Simulation summary

Formula, Case, Functional, Remark, Result
oxygen vacancy with incorporated nitrogen near the interface between amorphous HfO2 and the amorphous InGaZn4O7 beneath it, 0.9 Å into the amorphous InGaZn4O7 from interface 2, r2SCAN, one site in one model; a metastable level in HSE06; the glass itself may hold the carrier; includes a wider rearrangement of the stack; the same calculation in HSE06 missed its lab check, +3/+2 CTL referenced to the VBM of amorphous InGaZn4O7 1.06 eV; +1/0 CTL referenced to the VBM of amorphous InGaZn4O7 1.21 eV
dimerized Ge(100)-(2×1) with one terminal Ge-H bond per dimer atom, "etch step (*Ge)2(*GeH)GeH + H2(g) → (*Ge)2GeH2 + *GeH2 (H2 breaking the Ge-Ge dimer bond), 1.28 nm² cell", transition-state theory on HSE06-D3(BJ)//r2SCAN+rVV10 with a ωB97M-V cluster correction, r2SCAN+rVV10 missed its lab check on barriers, log10 of the reaction rate per free site in s⁻¹ from the gas phase at 1 Torr and 25 °C -29.0; log10 of the reaction rate per free site in s⁻¹ from the gas phase at 1 Torr and 250 °C -14.1; log10 of the reaction rate per free site in s⁻¹ from the gas phase at 1 Torr and 600 °C -6.1
"alpha-cristobalite SiO2(101) bearing 4.9 × 10¹⁴ F atoms/cm², after subsequent adsorption of 2.5 × 10¹⁴ HF molecules/cm²", "removal of one surface atom as SiF4(g), 1.63 nm² cell", r2SCAN+rVV10, "not checked against measurements; a rebuilt layer, which a real surface needn't reach; an upper bound", "E_rem, lowest value among the sites found, any ligands sourced from the surface 5.87 eV"
a-Al2O3 with OH coverage of 7.2 nm⁻², "surface Al atom (bonded to 4 O, and to N of the adsorbate; 1.7 Å below the adsorbate-free surface's top heavy atom) beside intact adsorbed SiMe3(NMe2), coverage 0.90 per nm²", r2SCAN+rVV10, "one small patch, and a learned potential made the glass; the surface is metastable, as it has a lower form", shortest Al-O bond distance 1.83 Å; maximum Al–O bond length 1.98 Å; distance from surface Al to the bonded N atom of the adsorbate 2.12 Å
gaseous AlMe(iBu)⁻, "singlet, anion of: isobutyl(methyl)aluminium", ωB97X-D3(BJ), -, Hirshfeld partial charge on aluminum -0.17 e; Hirshfeld charge of the methyl ligand -0.39 e; Hirshfeld charge on the isobutyl ligand -0.44 e
amorphous 1:3:2 indium-gallium-zinc oxide, "O atom (bonded to 1 In, 1 Ga and 2 Zn; 3.36 Å from the defect) at an O vacancy holding one H (charge -1; as H on metal; the missing O was bonded to 1 In and 2 Ga; nearest metals Ga at 1.8 Å, Ga at 2.0 Å, Ga at 2.8 Å, In at 3.0 Å and Zn at 3.3 Å)", r2SCAN, "such values missed their lab check; a learned potential made the glass; metals trap two of the electrons, and in HSE06 such forms are almost never as stable as charge +1; includes a lasting rearrangement of the glass", C_Q(¹⁷O) -2.25 MHz; quadrupolar asymmetry 0.24
gas-phase reaction AlCl2(OSiMe3) → AlCl2 + OSiMe3, -, a collision-limit estimate on PBE0-D3(BJ), not checked against measurements, upper bound on log10(k∞/s⁻¹) at 200 °C -38.9; upper bound on log10(k∞/s⁻¹) at 300 °C -28.7; upper bound on log10(k∞/s⁻¹) at 400 °C -21.6
the gas-phase dissociative ionization e⁻ + TeH(OEt) → Te(OEt) + H⁺ + 2 e⁻, -, ωB97M-V//ωB97X-D3(BJ), not checked against measurements, thermodynamic threshold (T = 0 K) 16.05 eV
parallel bilayer of MoSe2 with its upper layer shifted 5/12 of the cell's long diagonal from AbA AbA stacking, "at +1% biaxial strain, sites lettered from the bottom, anions in capitals, AbA BcB is at 1/3", r2SCAN+rVV10, not checked against measurements, relative energy with respect to AbA BcB stacking 9.00 meV per unit cell; interlayer distance between facing atomic planes 3.303 Å; potential step (top vacuum minus bottom vacuum) -33.0 mV
gaseous TiCl(OMe)2, name: chlorodimethoxotitanium, ωB97M-V//ωB97X-D3(BJ), a ground state's spin is unsure, E(anion//anion) − E(anion//neutral) -0.19 eV
amorphous In-Ga-Zn oxide (In:Ga:Zn = 1:1:2), "O atom (neighbours Ga at 1.82 Å (which has 4 O), Zn at 1.89 Å (4 O), Zn at 2.03 Å (4 O)), defect-free, quenched sample 3, 1 eV broadening, energy scale calibrated to ZnO's measured peak", LAK with a full core hole on r2SCAN geometries, not checked against measurements; a learned potential made the glass, O K-edge XAS cross section at the maximum of the sole peak 1.21 Mb
an isolated pair of neutral Xe and Lu atoms, "lowest electronic state found, relative to the separate atoms", scalar-relativistic MP2, "not checked against measurements; less sure, as one determinant describes the pair poorly", interaction energy at a separation of 3 Å 0.591 eV; interaction energy at a separation of 3.25 Å 0.337 eV; interaction energy at a separation of 3.5 Å 0.184 eV; interaction energy at a separation of 3.75 Å 0.048 eV